Computed values

interstitial H near the interface of nitrided SiO2 on 4H-SiC(11-20), 1.5 Å into the 4H-SiC from interface 2, bonded to 1 N at charge +1, bonded to 2 Si at charge -1
functional: HSE06 hybrid DFT
remark: one site in one model; this method missed its lab check
Fermi contact coupling of 29Si at the atom carrying the most spin, charge state 0: -1249.3 MHz